Calculated properties

HISS run on Si dangling bond with two C back-bonds and one N back-bond near the nitridated SiO₂/4H-SiC(11-20) interface, 0.6 Å into the 4H-SiC from interface 1, total charge 0, reaction: Si-H + H2O → Si-OH + H2 (remark: one path at one site in one model; not checked against measurements) finished: initial-state energy EIS referenced to the isolated neutral passivated dangling bond and H2O(g) = 0.43 eV, transition-state energy ETS referenced to the isolated neutral passivated dangling bond and H2O(g) = 1.71 eV, product-state energy referenced to the isolated neutral passivated defect and gaseous H2O = 0.09 eV
HISS run on Si dangling bond bonded to two O atoms and one Si atom near the interface between SiO2 and Si(001) in model 2, 0.9 Å into the amorphous SiO2 from interface 1, total charge 0, reaction: Si-H + H2O → Si-OH + H2 (remark: one path at one site in one model; not checked against measurements) finished: initial-state energy EIS referenced to the isolated neutral passivated dangling bond and H2O(g) = -0.13 eV, transition-state energy ETS referenced to the isolated neutral passivated dangling bond and H2O(g) = 1.56 eV